crystal, symmetry, system, method, remark, result
Zn2AgBa, #166, "(11-20) surface, 9.0 Å thick film", MS-PBEl, doubtful: it includes the strain energy of another functional's geometry, specific surface energy 0.62 J m-2
GaNiFe2, #139, "(100) surface, 3.5 Å thick film", hybrid DFT (HSE06), -, DOS near E_F (about ±0.2 eV) 0.336 states/eV per atom; spin polarization near E_F -20.03 %; maximum site-projected spin moment 3.155 μ_B
IrNi5, C2/m, -, MACE-MPA-0 (machine-learned potential), -, average volume per atom 11.6 Å³ per atom
GaIn5P4Sb2, #21, "neutral Sb on the In site (site 1 of 3), supercell size: 24 atoms, reference: pure elements", SevenNet-l3i5+D3(BJ) (machine-learned potential), -, energy of formation 1.04 eV
Hg3Zn2Te5, Cm, "Se substituting for Te (site 4 of 5), 1 in 15", DFT (PBEsol), -, energy of substitution -0.13 eV
Ga2MnS2Se2, #1, "neutral S self-interstitial, supercell size: 35 atoms, reference: pure elements", hybrid DFT (HSE06), -, energy of formation 1.56 eV
Cu5PtSc6, #65, "(010) surface, 13.6 Å thick film", DFT (r2SCAN), -, specific surface energy 1.44 J m-2
TlAgNa2F6, #146, "Pb dopant on a Tl site, 1 out of 4", DFT (PBEsol), -, total magnetization of the cell 1 μ_B; maximum site-projected spin moment 0.187 μ_B
CdPb5S6, #164, "(10-10) surface, 10.7 Å thick film", hybrid DFT (HSE06), -, ionization energy 5.20 eV
SmCd2, -, "(10-10) film, about 9 Å thick, with Ag for the outermost Cd", DFT (PBEsol), -, DOS near E_F (about ±0.2 eV) 3.530 states/eV per atom; spin polarization near E_F 83.87 %; maximum site-projected spin moment 5.640 μ_B
Cd6S5Te, #5, "(100) surface, 12.6 Å thick film", DFT (r2SCAN), -, specific surface energy 0.45 J m-2
Al4Ga2InN7, #160, "Se dopant on a N site (site 5 of 7), 1 out of 21", MACE-MPA-0 (machine-learned potential), -, energy of substitution 2.83 eV
CuAg2Mg, #69, -, DFT (r2SCAN), -, average volume per atom 16.0 Å³ per atom
AuPtScMg, #216, "Cd dopant on an Au site, 1 out of 16", hybrid DFT (HSE06), -, energy of substitution 0.89 eV
Sn4GeTe5, I4, "(110) surface, 13.9 Å film", r²SCAN+SOC, -, electron affinity (EA) 3.58 eV
Ba2F5, #72, -, r²SCAN+SOC, -, DOS near E_F (about ±0.4 eV) 0.975 states/eV per atom